F-Si(100) surface (2×1, 1 F on each dimer atom), etch step F2(g) → F (on a further Si and a further Si) + F (on the site's own Si), with the surface's Si-Si parted (the first reaction of F2 near the Si-Si back bond of (*Ge)(*Si)SiF2; once the site has reacted with 1 F2; Ge in place of one of the site's Si neighbours), 1.18 nm² cell by rev-vdW-DF2//r²SCAN+rVV10 (remark: not checked against measurements) -> adsorption energy of the pre-reaction complex (negative if exothermic) -0.12 eV, reaction energy from separated reactants to product -5.81 eV
(101)-oriented alpha-cristobalite SiO2 with a silanol number of 4.9 OH/nm2 (all single silanols), reaction O-H* + TiF4 → O-TiF3* + HF (first ligand exchange), 1.63 nm² cell by RPBE//r²SCAN+rVV10 (remark: not checked against measurements) -> energy of adsorption of the unreacted species (exothermic taken as negative) -0.02 eV, energy of the separated products relative to the separated reactants 0.46 eV, ΔE_rxn (separated reactants → separated products, best site found) 0.44 eV, relative energy of the adsorbed product state before desorption (separated reactants = 0) 0.27 eV, desorption energy of the gas-phase product 0.19 eV